First-principles data

Task: estimate the transition-state theory on rev-vdW-DF2//r2SCAN+rVV10 (no better than guessing on published processes) result for the initial uptake of tetrakis(dimethylamido)zirconium after the inhibitor acetic acid (100 Pa; a full layer wherever it stays) on pristine Cu(111) compared to a-SiO2 with a surface OH density of 4.1 per nm² (precursor partial pressure 10 Pa) (remark: this method missed its lab check on sticking probabilities; first steps on ideal surfaces, not a film's selectivity; one patch of a glass that a learned potential made; the limits are for a further step that takes 1 s or no time; the slab has a lower form; this approach missed its lab check on selectivity; uptake on Cu(111) is rough; uptake on SiO2 is rough).
Answer: lower bound on the base-10 logarithm of the uptake rate on Cu(111) relative to SiO2 at 150 °C -13.3 and upper limit of log10(R_Cu(111)/R_SiO2) for uptake at 150 °C -4.7